GaTaO4 (space group C2/m), (001) surface, 6.4 Å film; HSE; average nearest-neighbor distance 1.879 Å; film thickness (nucleus to nucleus) 4.677 Å; shortest interatomic distance 1.792 Å